First-principles data

Formula & Symmetry & System & Functional & Defect formation enthalpy ΔHf [eV] \\
\hline
Hf3TiC2N2 & C2/m, monoclinic & neutral vacancy on the Hf sublattice (site 4 of 4), 48-atom host supercell, chemical potentials taken from the elemental phases & PET-MAD-S 1.6 (machine-learned potential) & 1.45 \\